{"compound": "NiPt2Cu", "space_group": "No. 166", "method": "r2SCAN", "d ln μ/d ln V of the magnetic moment μ": 0.83, "inverse volume compressibility [GPa]": 218}
{"compound": "PrFe4B4", "space_group": "No. 86", "method": "r2SCAN", "remark": "4f moments left out", "d ln μ/d ln V of the magnetic moment μ": 2.35, "inverse volume compressibility [GPa]": 156}
{"compound": "HfCrB4", "space_group": "No. 65", "method": "r2SCAN", "d ln μ/d ln V of the magnetic moment μ": 2.81, "inverse volume compressibility [GPa]": 254}
{"compound": "Fe4Rh5Cu", "space_group": "No. 123", "method": "r2SCAN", "d ln μ/d ln V of the magnetic moment μ": 0.26, "inverse volume compressibility [GPa]": 213}
{"compound": "Ti5In4Al", "space_group": "No. 123", "method": "r2SCAN", "d ln μ/d ln V of the magnetic moment μ": 2.63, "inverse volume compressibility [GPa]": 99.8}
{"compound": "Hf2NiAl3", "space_group": "No. 166", "method": "r2SCAN", "d ln μ/d ln V of the magnetic moment μ": 1.28, "inverse volume compressibility [GPa]": 140}
{"compound": "Fe3Co4", "space_group": "No. 166", "method": "r2SCAN", "d ln μ/d ln V of the magnetic moment μ": 0.43, "inverse volume compressibility [GPa]": 197}
{"compound": "Mn3Al5", "space_group": "No. 139", "method": "r2SCAN", "d ln μ/d ln V of the magnetic moment μ": 1.18, "inverse volume compressibility [GPa]": 100}